DFT results

| formula | symmetry | theory | remark | E_f [eV per atom] |
|---|---|---|---|---|
| LiTiHf2O6 | I4/m | MS2 | doubtful: it includes the strain energy of another functional's geometry | -2.79 |
| Cu3Pd3V2 | Fmmm, No. 69 | DFT (PBEsol) | - | 0.00 |